* BaSi$_{6}$ON$_{8}$ (Pnnm): G0W0@r²SCAN computed direct–fundamental quasiparticle gap difference (G₀W₀, electron–hole interaction neglected) 0.12 eV
* Ba3SiO5 (I4/mcm): G0W0@r²SCAN computed direct–fundamental quasiparticle gap difference (G₀W₀, electron–hole interaction neglected) 0.03 eV
* hexagonal zinc metatitanate: G0W0@r²SCAN computed direct–fundamental quasiparticle gap difference (G₀W₀, electron–hole interaction neglected) 0.02 eV
* Li$_{3}$Sc$_{3}$Te$_{2}$O$_{12}$ (R3): G0W0@r²SCAN computed direct–fundamental quasiparticle gap difference (G₀W₀, electron–hole interaction neglected) 0.24 eV
* ZnBa₂B₆O₁₂ (R3̄, no. 148): G0W0@r²SCAN computed direct–fundamental quasiparticle gap difference (G₀W₀, electron–hole interaction neglected) 0.59 eV
* α-sodium hydroxide: G0W0@r²SCAN computed direct–fundamental quasiparticle gap difference (G₀W₀, electron–hole interaction neglected) 0.00 eV
* Li2WO4 (Fd-3m): G0W0@r²SCAN computed direct–fundamental quasiparticle gap difference (G₀W₀, electron–hole interaction neglected) 0.00 eV
* Rb$_{2}$(OH)Cl (P2$_{1}$/m): G0W0@r²SCAN computed direct–fundamental quasiparticle gap difference (G₀W₀, electron–hole interaction neglected) 0.05 eV
* KBe2AlF8 (C2/m): G0W0@r²SCAN computed direct–fundamental quasiparticle gap difference (G₀W₀, electron–hole interaction neglected) 0.09 eV
* Na$_{3}$Mg$_{2}$SbO$_{6}$ (C2/m): G0W0@r²SCAN computed direct–fundamental quasiparticle gap difference (G₀W₀, electron–hole interaction neglected) 0.12 eV
* lithium zinc indium selenide (LiZn$_{2}$InSe$_{4}$) (P$\bar{4}$2m): G0W0@r²SCAN computed direct–fundamental quasiparticle gap difference (G₀W₀, electron–hole interaction neglected) 0.00 eV
* potassium cadmium trichloride (Pnma): G0W0@r²SCAN computed direct–fundamental quasiparticle gap difference (G₀W₀, electron–hole interaction neglected) 0.24 eV
* sodium indium sulfide (NaInS$_{2}$) (R$\bar{3}$m): G0W0@r²SCAN computed direct–fundamental quasiparticle gap difference (G₀W₀, electron–hole interaction neglected) 0.24 eV
* sodium cadmium bromide (NaCdBr$_{3}$) (R$\bar{3}$): G0W0@r²SCAN computed direct–fundamental quasiparticle gap difference (G₀W₀, electron–hole interaction neglected) 0.12 eV
* sodium lithium sulfide (NaLiS) (P4/nmm): G0W0@r²SCAN computed direct–fundamental quasiparticle gap difference (G₀W₀, electron–hole interaction neglected) 0.00 eV
* cesium scandium gallium sulfide (Cs$_{2}$ScGaS$_{4}$) (C2): G0W0@r²SCAN computed direct–fundamental quasiparticle gap difference (G₀W₀, electron–hole interaction neglected) 0.00 eV